Computed values

Crystal	Space group	Theory	ΔE$_{mix}$ vs. Cm SnSi$_{6}$C and Cm SnGe$_{6}$C [meV/atom]
C1 Ge5 Si1 Sn1	Cm, monoclinic	BEEF-vdW	20.00